{"compound": "ordered Cd0.5Zn0.5Se", "space_group": "P3m1", "system": "Tm-for-Cd substitution (Tm_Cd)", "method": "r2SCAN+rVV10 with HSE06 band edges", "remark": "4f levels left out", "(+1/0) thermodynamic transition level above the valence band edge [eV]": 1.74, "donor ionization energy (+1/0) [eV]": 0.02}
{"compound": "Li2 Nb1 O6 Ta1", "space_group": "R3", "system": "W-for-Ta substitution (W_Ta)", "method": "HSE06", "(+1/0) thermodynamic transition level above the valence band edge [eV]": 4.10, "donor ionization energy (+1/0) [eV]": 1.05}
{"compound": "O1 P1 Y1 Zn1", "space_group": "R-3m", "system": "N-for-O substitution (N_O)", "method": "HSE06", "acceptor ionization energy (0/-1) [eV]": 0.02, "(0/-1) thermodynamic transition level below the conduction band edge [eV]": 2.02}
{"compound": "Al1 As2 K3", "space_group": "P-1", "system": "As interstitial (As_i)", "method": "HSE06", "remark": "further charges may be stable", "acceptor ionization energy (0/-1) [eV]": 0.38, "(0/-1) thermodynamic transition level below the conduction band edge [eV]": 0.78}